First-principles data

CuNiO2 [I4_122, No. 98] ((100) in-plane biaxial strain of +3%) was studied in DFT-HSE06, where its calculated electronic band gap equals 0.00 eV. In experiments on CuNiO2 (phase not stated), the band gap is 2.4 eV (sol-gel film, grain size 115 nm). Within DFT-HSE06, WRuCo4 [F-43m, No. 216] is found to have a calculated electronic band gap of 0.00 eV. Within DFT-HSE06, Zr2Si [I4/mcm, No. 140] (ε_[001] = -0.75%, uniaxial) is found to have a calculated electronic band gap of 0.00 eV. Experiment gives unstrained Zr2Si (tetragonal, I4/mcm) a band gap of 0 eV (metallic, no gap). Within DFT-PBEsol, UPdAl [P-62m, No. 189] is found to have a calculated electronic band gap of 0.00 eV. Within optB86b-vdW, HfTiNi2Si2 [Amm2, No. 38] ((001) in-plane biaxial strain of -1.5%) is found to have a calculated electronic band gap of 0.00 eV. Within DFT-r2SCAN, a two-dimensional (2D) nanosheet of ScSb3Se4Te2 (uniaxial strain ε_yy = +2%, y in-plane and ⊥ shortest lattice vector) is found to have a calculated electronic band gap of 1.10 eV. Within DFT-HSE06, LiGaO2 [P6_3/mmc, No. 194] is found to have a calculated electronic band gap of 4.36 eV. Experiment gives LiGaO2 (orthorhombic, Pna21) a band gap of 5.6 eV. SrZnF4 [Cmcm, No. 63] was studied in DFT-PBEsol, where its calculated electronic band gap equals 4.11 eV. NaCdI3 [R-3, No. 148] (+2% (0001) biaxial strain, out-of-plane dimension fixed) was studied in DFT-HSE06, where its calculated electronic band gap equals 3.19 eV. Within DFT-r2SCAN, Pb4HgS4Te [I4/m] is found to have a calculated electronic band gap of 0.00 eV. Within DFT-HSE06, Sn3HfS3Se5 [P3m1, No. 156] (+2% (0001) biaxial strain, out-of-plane dimension fixed) is found to have a calculated electronic band gap of 1.45 eV. Within HSE06+D3(BJ), C14H10N4O4 [P-1] (at 1 GPa) is found to have a calculated electronic band gap of 4.13 eV. GaAl5SbAs5 [Pmm2, No. 25] was studied in B1WC, where its calculated electronic band gap equals 1.75 eV. WPtSe2Te2 [P-3m1] was studied in DFT-HSE06, where its calculated electronic band gap equals 0.00 eV. Ba2IrNiO6 [Fm-3m, No. 225] was studied in DFT-HSE06 (remark: doubtful), where its calculated electronic band gap equals 1.69 eV. Pb5Se5S [C2/m, No. 12] was studied in WC, where its calculated electronic band gap equals 0.00 eV.